We ran LDA on r2SCAN+rVV10 geometries on the 180° domain wall parallel to (21-30) in AlN (wurtzite, P6_3mc) (kinked IDB*, kink spacing 2½ cells, migrating by kink motion, +1% biaxial strain perpendicular to the polar axis) (remark: not checked against measurements) and found that its wall energy is 286.7 mJ/m² and its barrier for the whole wall to move one step is 172.4 mJ/m². When unsupported defect-free hexagonal BL SiO2 carrying a single sulfur atom (at its deepest site) is calculated with RPBE-D3(0) on r2SCAN+rVV10 geometries, the net spin moment is 2 μB. We ran PBE0-D3(BJ)//ωB97X-D3(BJ) on the gas-phase dissociative electron attachment e⁻ + BF3(NH3) → BF2(NH3)⁻ (as loosely held pieces) + F (remark: not checked against measurements) and found that its thermochemical threshold energy at 0 K is 6.68 eV. When an O atom (bonded to 2 In and 1 Zn at 1.94 to 2.17 Å) in amorphous InGaZnO4 (melt-quench model no. 1, without defects) is calculated with r2SCAN (remark: such values missed their lab check; a learned potential made the glass), the quadrupole coupling C_Q of ¹⁷O is 4.59 MHz and the field-gradient asymmetry η is 0.30. When decomposition of adsorbed AlH(CH3)2I to adsorbed AlH(CH3)I and adsorbed CH3 on Al-terminated θ-CuAl2(001) is calculated with harmonic transition-state theory on RPBE//rev-vdW-DF2, the log10 of the forward rate constant in s⁻¹ (200 °C) is 3.8, the log10 of the forward rate constant in s⁻¹ (300 °C) is 5.1, the log10 of the forward rate constant in s⁻¹ (400 °C) is 6.0 and the log10 of the backward rate constant in s⁻¹ (300 °C, per site at unit coverages) is 3.3. When gaseous Hf(NCO)2⁺ (doublet, cation of: bis(isocyanato)hafnium) is calculated with ωB97X-D3(BJ), the Hirshfeld charge on the Hf atom is 1.17 e, the Hirshfeld charge on each isocyanato ligand is -0.09 e, the Hirshfeld spin population on the Hf atom is 0.96 and the Hirshfeld spin population on each isocyanato ligand is 0.02. When an isolated Ti⁰–As⁰ atom pair (minimum-energy electronic state among those found) is calculated with scalar-relativistic r2SCAN, the energy of the next electron configuration found above the lowest (1.3 Å apart) is 0.34 eV, the energy of the next electron configuration found above the lowest (1.4 Å apart) is 0.58 eV, the energy of the next electron configuration found above the lowest (1.5 Å apart) is 0.74 eV, the energy of the next electron configuration found above the lowest (1.6 Å apart) is 0.09 eV, the energy of the next electron configuration found above the lowest (1.8 Å apart) is 0.29 eV and the energy of the next electron configuration found above the lowest (2 Å apart) is 0.15 eV. When layered hexagonal (held flat) Al0.67Sc0.33N with La on 16.7% of the cation sites (clamped to the wurtzite phase's (0001) plane at 0% biaxial strain, one quasi-random Al24Sc16La8N48 cell) is calculated with r2SCAN (remark: not checked against measurements), the lattice constant a is 3.423 Å and the lattice constant c is 4.918 Å. When Sn_Ti in rutile (titanium dioxide) (chemical potentials referenced to the elemental phases) is calculated with HSE06 (remark: a hybrid suits this metal reservoir poorly; not checked against measurements), the formation energy with Fermi level in mid gap is 4.74 eV, the most stable charge with Fermi level in mid gap is 0.00 e, the formation energy with Fermi level at valence band top (charge +2) is 4.52 eV and the formation energy with Fermi level at valence band top (charge 0) is 4.74 eV. When a single In atom on unsupported monolayer hexagonal BN with one B vacancy at 2% equibiaxial tensile strain is calculated with HSE06+rVV10 on r2SCAN+rVV10 geometries (remark: not checked against measurements), the barrier to pass through the sheet from where it lands is 0.63 eV. We ran HISS on Ru_Hf in monoclinic hafnium oxide (P2_1/c, no. 14) (M_tot = 2 μ_B at q = 0, M_tot = 1 μ_B at q = -1) and found that its mass-weighted displacement ΔQ between the charge states (0/-1) is 1.47 amu^½ Å and its largest displacement of an atom between the charge states (0/-1) is 0.11 Å. When the reaction O(surface) + F2(g) → 2 F(surface) + 1/2 O2(g) on Al2O3 (amorphous, initially bare) after 2-for-1 substitution of F for O at 2.7 O sites per square nanometer (surface unit cell of 1.11 nm²) is calculated with r2SCAN+rVV10 (remark: not checked against measurements; a rebuilt layer, which a real surface needn't reach; one patch of a glass that a learned potential made; the slab may be too thin), the mean reaction energy (from zero up to this coverage) is -5.70 eV. When gaseous W(CO)(PH3)⁺ (sextet, cation of: carbonyl(phosphine)tungsten) is calculated with r2SCAN-D4//ωB97X-D3(BJ), the electronic energy of the quartet relative to the sextet is 0.05 eV. We ran optB88-vdW//r2SCAN+rVV10 on the reaction EtOH → OEt* + H* (by O-H scission; EtOH = ethanol) on clean Mo(110) (1.12 nm² surface unit cell) (remark: r2SCAN+rVV10 missed its lab check on barriers) and found that its activation barrier (from the adsorbed state) is 0.26 eV and its transition-state energy (relative to the separated reactants) is -0.69 eV. We ran HSE06+rVV10 on r2SCAN+rVV10 geometries on single Rh atom on suspended h-BN monolayer with a tetravacancy centred on one N whose 6 edge atoms are substituted by O (adatom at its adsorption site, supercell with 68 sheet atoms) and found that its highest filled level relative to the vacuum (on the atom's side) is -4.54 eV and its lowest empty level relative to the vacuum (on the atom's side) is -2.25 eV. When an O atom (of a hydroxyl; neighbours In at 2.20 Å (which has 6 O), In at 2.27 Å (6 O), In at 2.37 Å (5 O); H at 0.977 Å; 0.98 Å from the defect) at interstitial H (charge +1; as a hydroxyl; nearest metals In at 2.5 Å, In at 2.7 Å, In at 2.7 Å, In at 2.9 Å and In at 3.2 Å) in amorphous In-Ga oxide (In:Ga = 3:1) is calculated with r2SCAN with a full core hole (remark: such values missed their lab check; a learned potential made the glass), the shift of the onset of the O K-edge absorption (relative to the same atom without the defect) is 2.29 eV and the shift of the centroid of the O K-edge absorption (relative to the same atom without the defect) is 1.04 eV. When a free-standing (111) nanofilm (thickness 0.54 nm) of rhodium silicide (P2_13, no. 198) (asymmetric slab of 8 atomic layers, Rh-terminated top surface cut 0.81 Å above the next Si layer) is calculated with PBEsol on rescaled r2SCAN geometries, the density of states at the Fermi level is 0.788 states/(eV atom). When the gas-phase dissociative electron attachment e⁻ + TaCl → Ta⁻ + Cl is calculated with ωB97M-V//ωB97X-D3(BJ) (remark: not checked against measurements; includes a large, rough spin-orbit shift; a ground state's spin is unsure; an atom's spin-orbit lowering may be too small), the thermochemical threshold energy at 0 K is 4.50 eV. When SrPd5 (P6/mmm, no. 191) is calculated with r2SCAN + Boltzmann transport (remark: this method missed its lab check), the electron mean free path at 295 K, as ρλ over the phonon-limited resistivity (along a) is 5.88 nm, the electron mean free path at 295 K, as ρλ over the phonon-limited resistivity (along c) is 4.28 nm, the current-weighted electron mean free path at 295 K (along a) is 7.34 nm and the current-weighted electron mean free path at 295 K (along c) is 4.98 nm. We ran rev-vdW-DF2 on the elementary step SiH(CH3)3* + * → Si(CH3)3* + H* on Co(0001) (remark: this method missed its lab check; the path may rise further; it probably has a faster way to split; only an estimate, as no saddle converged) and found that its activation barrier from the adsorbed reactant is 0.38 eV and its energy of the transition state relative to the gas-phase reactant is -0.01 eV. We ran HSE06 + one-dimensional multiphonon theory on the H_i–Fe_i pair in diamond cubic silicon (spin state with total moment 2 μB for defect charge +1 and 3 μB for defect charge 0, metastable form of the defect at charge +1) (remark: such values missed their lab check badly, and real capture can be far faster) and found that its direct multiphonon capture cross-section at 300 K (hole capture at charge 0) is 7.9e-15 cm², its direct multiphonon capture cross-section at 150 K (hole capture at charge 0) is 7e-15 cm², its direct multiphonon capture cross-section at 450 K (hole capture at charge 0) is 7.9e-15 cm², its direct multiphonon capture coefficient at 300 K (hole capture at charge 0) is 1.2e-07 cm³/s and its activation energy of the capture cross-section near 300 K (hole capture at charge 0) is 0.00 eV. We ran r2SCAN ΔSCF on r2SCAN+rVV10 geometries on a Cl atom (bonded to 2 In of the surface) of reacted SiMe3Cl (split into C3H9Si (on O) and Cl (on In)) on clean In2O3(111) (bixbyite, space group Ia-3) (surface concentration Γ = 0.56 nm⁻²) (remark: not checked against measurements; other products may be lower) and found that its core-level Cl 2p3/2 binding-energy shift (relative to Cl bonded to Si in gaseous SiMe3Cl) is -1.80 eV, its initial-state part of the Cl 2p3/2 shift (relative to Cl bonded to Si in gaseous SiMe3Cl) is 0.10 eV and its final-state (screening) part of the Cl 2p3/2 shift (relative to Cl bonded to Si in gaseous SiMe3Cl) is -1.90 eV. We ran HSE06+rVV10 on r2SCAN+rVV10 geometries on one indium atom on an unsupported 1H-phase MoS2 monolayer with one sulfur vacancy on the upper side (remark: the same calculation in r2SCAN+rVV10 missed its lab check) and found that its binding energy (at its deepest site, against the free atom, positive if bound) is 2.86 eV, its energy relative to the free atom (at the transition state for passing through) is 3.56 eV, its energy relative to an adatom on the pristine sheet (at its deepest site) is -1.37 eV and its energy relative to an adatom on the pristine sheet (at the transition state for passing through) is 5.05 eV. We ran transition-state theory on rev-vdW-DF2//r2SCAN+rVV10 (no better than guessing on published processes) on the initial uptake of HfCl4 after the inhibitor 3-hexyne (100 Pa; a layer with a one-molecule gap in each cell wherever it stays) on bare Cu(111) against β-Si3N4(0001) with OH and NH densities of 6.0 and 6.0 nm⁻² (under 10 Pa of precursor) (remark: this method missed its lab check on sticking probabilities; first steps on ideal surfaces, not a film's selectivity; the limits are for a further step that takes 1 s or no time; the slab has a lower form; this approach missed its lab check on selectivity; uptake on hydroxylated Si3N4 may be too low) and found that its lower limit of log10 of the uptake rate on Cu(111) over that on hydroxylated Si3N4 (150 °C) is -8.8, its lower limit of log10 of the uptake rate on Cu(111) over that on hydroxylated Si3N4 (350 °C) is -3.3, its upper limit of log10 of the uptake rate on Cu(111) over that on hydroxylated Si3N4 (150 °C) is 9.2 and its upper limit of log10 of the uptake rate on Cu(111) over that on hydroxylated Si3N4 (350 °C) is 7.7.